## B4As3P (P63mc, No. 186)
PBEsol results
ΔE_mix vs. P63mc BP and P63mc BAs: 5.524 meV per atom
hole effective mass (harmonic mean over directions): 0.316 m₀